When polar orthorhombic (Pca21) HfO2 with Li on 6.25% of the cation sites and compensating vacancies on 4.69% of the O sites (stress-free, one quasi-random Hf30Li2O61 cell) is calculated with LDA (remark: not checked against measurements), the mean optical permittivity is 4.95.
When tetragonal ZrO2 (P42/nmc) with Al at 12.5% of cation sites, vacancies on 3.12% of O sites for charge compensation, and the dopants clustered on neighbouring sites (stress-free, Zr28Al4O62 cell) is calculated with r2SCAN (remark: not checked against measurements; the tetragonal cell is distorted, and is tetragonal only on average), the mean optical permittivity is 4.77.
We ran HSE06 on Hf0.5Zr0.5O2 in the tetragonal P42/nmc structure with Ag replacing 6.25% of the cations, charge-balanced by vacancies on 4.69% of the O sites (stress-free, one quasi-random Hf15Zr15Ag2O61 cell) (remark: not checked against measurements; the tetragonal cell is distorted, and is tetragonal only on average) and found that its mean optical permittivity is 4.49.
When P42/nmc ZrO2 containing 3.12 cation% Mg, compensating O vacancies on 1.56% and further uncompensated O vacancies on 3.12% of the O sites (stress-free, one quasi-random Zr31MgO61 cell) is calculated with r2SCAN (remark: not checked against measurements), the mean optical permittivity is 5.47.